tetragonal Ba1 S3 Tl4 (I4/mcm, No. 140) by HSE => computed electronic band gap 1.04 eV
orthorhombic Co6 Sn5 Y3 (Immm, No. 71) by r²SCAN => largest local moment 1.90 Bohr magnetons, magnetization 0.00 T, absolute DOS spin polarization at EF 0.0 %, energy change from FM to the most stable non-FM ordering -37 meV per magnetic atom